fluorite-type AuIn₂ / AM05 / lowest Γ-point phonon frequency excluding acoustic modes (imaginary reported as negative): 121.5 cm⁻¹
AlGaO3 (R3c), +2.4% biaxial strain in the (0001) plane / DFT-LDA / lowest Γ-point phonon frequency excluding acoustic modes (imaginary reported as negative): 190.2 cm⁻¹ / mean high-frequency relative permittivity: 3.827 / isotropically averaged refractive index n(λ → ∞): 1.956 / optical anisotropy Δn (ne − no): -0.054